First-principles data

Th(TeO3)2 (space group P21/c) by r2SCAN -> V/N 16.3 Å3/atom
Lu(OH)3·H2O (space group P1, no. 1) by r2SCAN+D4 -> enthalpy of formation -1.73 eV atom⁻¹
Cr2V8O11 (space group P-1, no. 2) by r2SCAN+U -> crystallographic density D_x 5.34 g cm⁻³
Ca2Cu6P5 (space group I4/mmm, no. 139), non-spin-polarized by r2SCAN -> crystallographic density D_x 5.26 g cm⁻³, crystal binding energy relative to isolated atoms 3.97 eV atom⁻¹, density of states at the Fermi level 0.17 per eV per atom